DFT results

- TaNi2Au (I-4m2, no. 119): r²SCAN perceptual lightness L* 79, a* (CIELAB colour) -1, CIELAB b* -3, CIELAB chroma C* 3
- Mg2Pd2Pt3 (C2/m): r²SCAN elastic modulus c46 -2.3 GPa